harmonic transition-state theory on rev-vdW-DF2 gives the bond-breaking step CH$_{3}$OH* → CH$_{2}$OH* + H* on oxygen-precovered molybdenum (110), 10.7 O nm⁻² (1.12 nm² of surface per periodic cell) (remark: this method missed its lab check on clean surfaces' barriers; the layer has a lower arrangement that the search missed; any barrier to entering the layer is left out) a log10 of the reactive sticking coefficient at 300 °C, neglecting site blocking by the layer of -4.9.